DFT results

RPBE on rescaled r²SCAN geometries predicts that a freestanding (001) thin film (t = 1.07 nm) of TiSi2 (space group Fddd, #70) (with a the shortest axis and c the longest, 5 atomic layers, with 5.1 Cl atoms/nm² adsorbed in an ordered layer on the top face, 300 K, current along [1-10]) (remark: not checked against measurements; for the clean film: functionals differ widely on its moments) has a ratio to the clean film's ballistic conductance (along the same crystal direction) of 0.951.